the aqueous equilibrium [Sn(H2PO4)(OH)3(H2O)2] + H3PO4 ⇌ [Sn(H2PO4)2(OH)2(H2O)2] + H2O, ligand, in any protonation state: phosphate / PBE0-D3(BJ)/SMD//B3LYP-D4 with 12 explicit outer waters (remark: not checked against measurements, and ωB97M-V/SMD's mean absolute error on binding constants is 2.5 log units) / log K at 25 °C 1.6
bare 4H-SiC(112̄0), surface Si atom (bonded to H and 3 C; level with the adsorbate-free surface's top heavy atom) beside reacted SiH4 (split into SiH3 (on C) and H (on Si)), coverage 0.93 per nm² / r2SCAN on r2SCAN+rVV10 geometries (remark: other products may be lower) / ground-state q_Bader(Si) 2.73 e / final-state Bader charge of Si, including the core-hole charge 1.77 e
A-La₂O₃, Sr–Hf defect pair (Sr(La)–Hf(La)), charge -2, on the O site with 4 La at 2.37 to 2.45 Å / r²SCAN (remark: such values missed their lab check) / initial-state O 1s BE shift vs. pristine bulk (one atom, 3.5 Å from defect center) 0.13 eV / O 1s binding energy shift from the defect-free crystal in the initial-state approximation, for one atom 3.9 Å from the defect centre (lower value of 2 site types at this distance) -0.42 eV / initial-state O 1s core-level binding energy shift relative to the pristine crystal for an atom 3.9 Å from the defect center (higher value of 2 inequivalent site types at that distance) 0.08 eV / initial-state O 1s BE shift vs. pristine bulk (one atom, 5.2 Å from defect center) -0.34 eV
sapphire (Al₂O₃), H–Hf defect pair (Hᵢ–Hf(Al)), net spin 1 μB at charge -1 and 0 μB at charge -2, in a metastable form at charge -1 / HSE (remark: such values missed their lab check) / emission bandwidth at 0 K for hole capture by a center of charge -2 0.63 eV
Al(CH₃)ClF adsorbate on the Al/Ru-terminated RuAl(110) facet / rev-vdW-DF2 / shortest interfacial Al–Ru bond, adsorbate Al to surface Ru 2.57 Å / shortest Al_ads–Al_surf distance 2.77 Å / shortest interfacial Cl–Ru bond, adsorbate Cl to surface Ru 2.51 Å / shortest interfacial F–Al bond, adsorbate F to surface Al 1.97 Å / d_Al–C of the adsorbed species 1.96 Å / d_C–H of the adsorbed species 1.10 Å
pre-reaction complex of the gas-phase ligand exchange InCl₃ + BBr₃ → InBrCl₂ + BBr₂Cl, singlet / ωB97X-D3(BJ) / d(In–Cl) for the bond broken by the reaction 2.30 Å / Mayer bond order of the In–Cl bond broken in the reaction 1.00 / d(B–Br) for the bond broken by the reaction 1.93 Å / Mayer bond order of the B–Br bond broken in the reaction 1.19 / In–Br separation for the bond created by the reaction 2.82 Å / Mayer bond order of the new In–Br bond made by the reaction 0.29
gaseous SiMe(NHMe), name: methyl(methylamido)silicon / binary-encounter-Bethe (BEB) theory on Hartree-Fock orbitals with an ωB97M-V threshold (remark: this method missed its lab check) / total electron ionization (EI) cross-section maximum 11.7 Å²
amorphous In-Ga-Zn oxide (In:Ga:Zn = 2:3:1), In atom (bonded to 6 O; 3.97 Å from the defect) at an O vacancy holding two H (charge 0; as two H on metals; the missing O was bonded to 2 In and 1 Ga; nearest metals Ga at 1.8 Å, In at 2.1 Å, In at 2.5 Å, Ga at 3.0 Å and Zn at 3.0 Å) / r²SCAN (remark: such values missed their lab check, which had only other elements; a learned potential made the glass) / ¹¹⁵In C_Q -114 MHz / EFG tensor asymmetry 0.61